Simulation summary

DFT (LDA) run on Al3Zn3Hf (space group #166) (remark: doubtful: it includes the strain energy of another functional's geometry) finished: energy of formation = -0.1 eV/atom
DFT-r2SCAN run on InZn6Sr2 (space group #164) finished: energy of formation = -0.2 eV/atom
DFT-PBEsol run on SnAu2SrS4 (space group #23) finished: energy of formation = -0.7 eV/atom
DFT-r2SCAN run on InCuAg3 (space group #62) finished: energy of formation = 0.0 eV/atom
DFT-r2SCAN run on Al3RhIr2Hf3 (space group #189) finished: energy of formation = -1.0 eV/atom
r²SCAN+SOC run on In3Pd4Mg2 (space group #164) (remark: doubtful: it includes the strain energy of another functional's geometry) finished: energy of formation = -0.6 eV/atom
DFT-r2SCAN run on ScZrRuCo (space group F-43m) finished: energy of formation = -0.5 eV/atom
GAM run on Hf3NaO6 (space group #8) (remark: doubtful: it includes the strain energy of another functional's geometry) finished: energy of formation = -2.6 eV/atom